Mn solute at the Σ9(114)[1-10] STGB in fcc Cu, one solute atom per 1.08 nm² by r²SCAN (remark: not checked against measurements) -> energy change on moving the solute from a substitutional site in bulk Cu to its most stable site on either fracture surface -0.23 eV